Calculated properties

DD-RSH-CAM gives the W(Mg) defect in MgAl2O4 spinel (space group Fd-3m) a r_min(W–O), charge state q = +1 of 1.91 Å, a W displacement from the ideal lattice site, charge state +1 of 0.32 Å, a r_min(W–O), charge state q = 0 of 1.94 Å, a W displacement from the ideal lattice site, charge state 0 of 0.32 Å, a r_min(W–O), charge state q = -2 of 1.99 Å and a W displacement from the ideal lattice site, charge state -2 of 0.49 Å.